Computed values

crystal & case & method & remark & log10(r_net / s⁻¹) per site at 150 °C, competing reactions neglected & log10(r_net / s⁻¹) per site at 250 °C, competing reactions neglected & log10(r_net / s⁻¹) per site at 350 °C, competing reactions neglected \\
\hline
clean ruthenium (0001) surface & reaction Hf(NMe2)4 → Hf(NMe2)3* + NMe2* (Hf(NMe2)4 = tetrakis(dimethylamido)hafnium) at a full inhibitor layer of phenol (bound by phenol → C6H5O* + ½ H2; 2.5 per nm²), less one molecule per cell,, 1.57 nm² slab cell, gas phase at 10 Pa & transition-state theory on rev-vdW-DF2//r2SCAN+rVV10 & not checked against measurements; the inhibitors move aside, over an unknown barrier; with estimated vibrations & -6.1 & -6.2 & -6.3 \\
bare C54 TiSi₂(001) surface & reaction Hf(NMe2)4 → Hf(NMe2)3* + NMe2* (Hf(NMe2)4 = tetrakis(dimethylamido)hafnium) at a full inhibitor layer of ethanol (bound by EtOH → C2H5O* + H*; 5.1 per nm²), less one molecule per cell,, 1.57 nm² slab cell, gas phase at 10 Pa & transition-state theory on r2SCAN+rVV10 & not checked against measurements; a lower path may exist; from a constrained structure, not a true saddle; the product can fall back, so it assumes a further step that takes 1 s; the slab has a lower form; with estimated vibrations & -23.8 & -22.9 & -22.2 \\
a-SiO₂ slab with 4.1 surface OH per nm² & reaction Mo(CO)6 → Mo(CO)5* + CO at a full inhibitor layer of octylphosphonic acid (bound by OctPO3H2 + OH* → PC8H18O3* + H2O; 4.1 per nm²), 1.45 nm² slab cell, gas phase at 10 Pa & transition-state theory on rev-vdW-DF2//r2SCAN+rVV10 & not checked against measurements; from a constrained structure, not a true saddle; one patch of a glass that a learned potential made; the final products' energy is unknown; the slab has a lower form; with estimated vibrations & -72.5 & -58.7 & -49.4 \\
amorphous MoO₃, OH coverage 4.1 nm⁻² (native MoOx model) & reaction O-H* + Ru(tmm)(CO)3 → O-Ru(CO)3(tmm·H)* (Ru(tmm)(CO)3 = tricarbonyl(trimethylenemethane)ruthenium) at a full inhibitor layer of bis(dimethylamino)dimethylsilane (bound by SiMe2(NMe2)2 + H* → SiC4H12N* + C2H7N; 2.0 per nm²), less one molecule per cell,, 1.46 nm² slab cell, gas phase at 10 Pa & transition-state theory on r2SCAN+rVV10 & not checked against measurements; an unconfirmed saddle; one patch of a glass that a learned potential made; with estimated vibrations & -7.0 & -5.9 & -5.2 \\